Q: What does PET-OMat-S (machine-learned potential) give for NbW4TiC6 (P-6m2)?
A: The softest optical mode frequency at q = 0 (negative if unstable) is 57.78 cm⁻¹.

Task: estimate the PBEsol+D3(BJ) result for AgBSe2 (I-42d).
Answer: atomic volume 18.0 Å³ per atom